r2SCAN predicts that Y<sub>4</sub>AsS<sub>3</sub> (Pm-3m) (spin-orbit: if heavy) has a r2SCAN resistivity of a square wire of width 8 nm at 300 K, including any spin-orbit correction of 35.5 μΩ·cm. r2SCAN predicts that NdAg8Zn4 (I4/mmm) has a volumetric mass density of 9.27 g/cm^3, a signed distance to the hull of all other phases (positive above) of -4 meV per atom and an electronic density of states at the Fermi level N(E<sub>F</sub>) of 0.36 per eV per atom. r2SCAN predicts that a (01-12)-oriented Zr<sub>2</sub>O surface (P-3m1) has an electron work function of 3.16 eV. HSE06 gives Ag<sub>2</sub>HgSiTeS<sub>3</sub> (Cm) a calculated electronic band gap of 1.07 eV.